Simulation summary

r2SCAN gives interstitial H near the Al2SiO5/GaN(0001) interface (1.8 Angstrom into the amorphous Al2SiO5 layer from interface 1, the Ga-face (0001) GaN/Al2SiO5 interface, +1 state bonded to 1 O, -1 state bonded to 1 Si, Fermi level at the top of the GaN valence band, against H2 molecules) (remark: one site in one model; includes a wider rearrangement of the stack; not converged with the cell's size; not checked against measurements) a formation energy (q = -1) of 2.54 eV.